At the r²SCAN level, CaNi6Si4 in P-6m2, hexagonal shows an Im ε_inter at ħω = 0.5 eV of 68, an Im ε_inter at ħω = 0.75 eV of 56, an Im ε_inter at ħω = 1 eV of 38, an Im ε_inter at ħω = 1.25 eV of 21, an Im ε_inter at ħω = 1.5 eV of 16 and an Im ε_inter at ħω = 2 eV of 18. According to r²SCAN, Zr6P2N in C2/m, monoclinic has an Im ε_inter at ħω = 3 eV of 13 and an Im ε_inter at ħω = 5 eV of 9.6. At the r²SCAN level, Nb2InC in R-3m shows an Im ε_inter at ħω = 3 eV of 19 and an Im ε_inter at ħω = 5 eV of 12. At the r2SCAN+rVV10 level, SrLa2Se3 in Immm, orthorhombic shows an Im ε_inter at ħω = 0.5 eV of 24, an Im ε_inter at ħω = 0.75 eV of 8.4, an Im ε_inter at ħω = 1 eV of 2.5, an Im ε_inter at ħω = 1.25 eV of 1.5, an Im ε_inter at ħω = 1.5 eV of 1.5 and an Im ε_inter at ħω = 2 eV of 3.4. At the r²SCAN level, LaAu4GaAl8 in I4/mmm, tetragonal shows an Im ε_inter at ħω = 3 eV of 15 and an Im ε_inter at ħω = 5 eV of 6.7. At the r²SCAN level, CrPt6Sn in P4/mmm, tetragonal shows an Im ε_inter at ħω = 3 eV of 16 and an Im ε_inter at ħω = 5 eV of 7.0. At the r²SCAN level, Au3Sn2Bi in P21/m shows an Im ε_inter at ħω = 3 eV of 6.0 and an Im ε_inter at ħω = 5 eV of 4.5. According to r²SCAN, Hf2IrCu in P21/m has an Im ε_inter at ħω = 0.5 eV of 62, an Im ε_inter at ħω = 0.75 eV of 60, an Im ε_inter at ħω = 1 eV of 39, an Im ε_inter at ħω = 1.25 eV of 32, an Im ε_inter at ħω = 1.5 eV of 27 and an Im ε_inter at ħω = 2 eV of 18.